First-principles data

At the ωB97M-V/SMD//B3LYP-D4 level, OH⁻-mediated Si–N bond breaking in the Si(NH2)3-NH2 cluster model of silicon nitride in water (etchant 1 mol dm⁻³, 1 additional explicit solvent water, associative mechanism) (remark: this method missed its lab check; with so few waters the separated reactants lie too high, so the etchant seems too reactive) shows an electronic energy of transition state 1 (silicon–oxygen bond formation) referenced to the infinitely separated reactants of 13.1 kJ/mol, an electronic energy of the first intermediate (adduct) relative to the separated reactants of -23.7 kJ/mol, a TS2 electronic energy (H transfer, vs. free reactants) of -15.8 kJ/mol, an electronic energy of the adduct intermediate IM2 with respect to the separated reactants of -31.9 kJ/mol, an electronic energy change from the isolated reactants to intermediate 3 (adduct) of -33.6 kJ/mol and an electronic energy change from the separated reactants to transition state 3 (Si-N bond dissociation) of -11.7 kJ/mol.
According to ωB97M-V/SMD//B3LYP-D4, the wet chemical oxidation of the Ge-Si bond in SiGe (cluster model Ge(OH)2F-SiH3) by HO2⁻ in water (multistep oxidation in 1 M etchant with 3 extra explicit solvent waters) (remark: this method missed its lab check; no saddle was found, so a constrained structure stands in for it) has an electronic energy of transition state 1 (germanium–oxygen bond formation) referenced to the infinitely separated reactants of -51.7 kJ/mol.
At the ωB97M-V/SMD//B3LYP-D4 level, the aqueous cleavage of the Al-O bond of [Al(OH)3-OSi(OH)3]⁻ (a cluster model of a silicate of Al) by H2O2 (keeping its O-O bond) (explicit solvation by 3 further H2O, 1 mol dm⁻³ etchant, mechanism in which the metal first coordinates the new ligand) (remark: this method missed its lab check; includes the metal's uptake of water; the metal may hold too few waters; forms with a further bridge, which can be much lower, were left out) shows an electronic energy of TS1 (Al–O bond formation and H transfer) relative to the separated reactants of -4.4 kJ/mol.
At the ωB97M-V/SMD//B3LYP-D4 level, aqueous Si-O scission with OH⁻ as the etching species (Si(OSiH3)F2-OSiH3 cluster for SiO2) (associative attack at 1 molar etchant, with 2 more water molecules included explicitly) (remark: this method missed its lab check) shows an electronic energy of TS1 (Si–O bond formation and H transfer) relative to the separated reactants of -34.0 kJ/mol, a relative electronic energy of the adduct intermediate (separated reactants set to zero) of -144.5 kJ/mol, a TS2 electronic energy (Si-O bond breaks, vs. free reactants) of -78.9 kJ/mol and an electronic energy of the product complex relative to the isolated reactants of -135.4 kJ/mol.
At the ωB97M-V/SMD//B3LYP-D4 level, breaking of the Ga–O bond in the Ga2O3 model compound Ga(OH)2(H2O)-OGa(OH)2(H2O) by the HO2⁻ ion (its O–O bond remaining unbroken) under aqueous conditions (explicit solvation by 3 further H2O, 1 mol dm⁻³ etchant, mechanism in which the metal first coordinates the new ligand) (remark: this method missed its lab check; includes the metal's uptake of water; the metal may hold too few waters; forms with a further bridge, which can be much lower, were left out) shows an electronic energy of TS1 (Ga–O bond formation and H transfer) relative to the separated reactants of -102.2 kJ/mol, an Eel(intermediate) − Eel(separated reactants) with the bond intact and a new non-H2O ligand on the metal of -136.9 kJ/mol and a TS2 electronic energy (Ga-O bond breaks, vs. free reactants) of -97.9 kJ/mol.
At the ωB97M-V/SMD//B3LYP-D4 level, the Si(CH2NH2)(OH)2-OSiH3 cluster (modelling a low-k film or a silane monolayer) undergoing Si-O bond cleavage by OH⁻ in water (associative attack at 1 molar etchant, with 3 more water molecules included explicitly) (remark: this method missed its lab check) shows an electronic energy of TS1 (Si–O bond formation and H transfer) relative to the separated reactants of -35.4 kJ/mol and a TS2 electronic energy (Si-O bond breaks, vs. free reactants) of -55.7 kJ/mol.
At the ωB97M-V/SMD//B3LYP-D4 level, attack by H2O2, with retention of its O–O bond, that ruptures the Ga–O bond of a Ga(OH)F(H2O)-OGa(OH)2(H2O) cluster representing Ga2O3 in aqueous medium (explicit solvation by 3 further H2O, 1 mol dm⁻³ etchant, mechanism in which the metal first coordinates the new ligand) (remark: this method missed its lab check; includes the metal's uptake of water; the metal may hold too few waters; forms with a further bridge, which can be much lower, were left out) shows an electronic energy of transition state 1 (gallium–oxygen bond formation) referenced to the infinitely separated reactants of -79.2 kJ/mol, an electronic energy ΔE of intermediate 1 (bond unbroken, new ligand other than H₂O on the metal centre) with respect to the free reactants of -87.9 kJ/mol, a ΔE(TS2, 2 H transfers) relative to separated reactants of -59.3 kJ/mol, a second-intermediate electronic energy (bond not yet cleaved, incoming non-water group coordinated to the metal, zero at infinitely separated reactants) of -93.2 kJ/mol and an electronic energy of the third transition state (Ga–O bond breaking with hydrogen transfer) with respect to the isolated reactants of -55.1 kJ/mol.
At the ωB97M-V/SMD//B3LYP-D4 level, the aqueous cleavage of the Si-N bond of SiF3-N(CH3)SiH3 (a cluster model of SiCN) by acid hydrolysis with H3O⁺ (3 further explicit waters, etchant at 1 mol/L, associative path) (remark: this method missed its lab check; no saddle was found, so a constrained structure stands in for it) shows an electronic energy of transition state 1 (silicon–oxygen bond formation) referenced to the infinitely separated reactants of -4.1 kJ/mol and an E_elec rel. to isolated reactants (TS4, Si-N breaking) of -38.9 kJ/mol.